Simulation summary

We ran PBEsol on trigonal Re1 S2 Se4 Ti2 [P3m1, trigonal] and found that its density of states within about 0.2 eV of the Fermi energy is 0.382 states/eV per atom.
We ran TM on orthorhombic Nb3 Pt2 Ta3 [Pmm2, orthorhombic] and found that its density of states within about 0.2 eV of the Fermi energy is 1.186 states/eV per atom.
When orthorhombic Ge3 Ni1 Pd3 Ti2 [Amm2, orthorhombic] ((001) biaxial strain, ε = -2.25%) is calculated with PBEsol, the density of states within about 0.2 eV of the Fermi energy is 0.930 states/eV per atom, the energy difference ΔE with respect to the unstrained lattice is 12.46 meV/atom and the ⟨σ$_{∥}$⟩ (tension positive) is -5.730 GPa.
When trigonal Al2 Fe3 Si1 [P$\bar{3}$m1, trigonal] is calculated with WC, the density of states within about 0.2 eV of the Fermi energy is 1.017 states/eV per atom and the maximum spin magnetic moment on a single atom is 0.000 μB.